Simulation summary

formula  symmetry  theory  enthalpy of formation [eV atom⁻¹]
ordered Hg₀.₅Cd₀.₅Se₀.₅Te₀.₂₅S₀.₂₅  P1  DFT-HSE06  -0.5
Cs5CuSb2  R-3m  DFT-HSE06  -0.4
vanadium boride (V₂B)  I4/mcm  RPA@r2SCAN  -0.6
ordered Mg₀.₆Zn₀.₄Se  C2/m  MACE-MPA-0 (machine-learned potential)  -0.9